formula & symmetry & case & method & result \\
\hline
monoclinic ordered NiGe$_{0.25}$Si$_{0.75}$ & Pm & - & PBEsol & avg. distance from Ni to its 10 NNs 2.483 angstrom \\
monoclinic PdNiGeSi & Pm & - & PBEsol & avg. distance from Ni to its 10 NNs 2.598 angstrom \\
monoclinic ordered CoNiSi$_{0.5}$Ge$_{1.5}$ & Pm & superlattice with a 1 + 1 repeat & PBE & avg. distance from Ni to its 10 NNs 2.577 angstrom; avg. distance from Co to its 10 NNs 2.539 angstrom \\
monoclinic Pt$_{2}$NiPdGe$_{2}$Si$_{2}$ & Pm & superlattice with a 1 + 1 repeat & PBEsol & avg. distance from Ni to its 10 NNs 2.623 angstrom; avg. distance from Pd to its 10 NNs 2.633 angstrom \\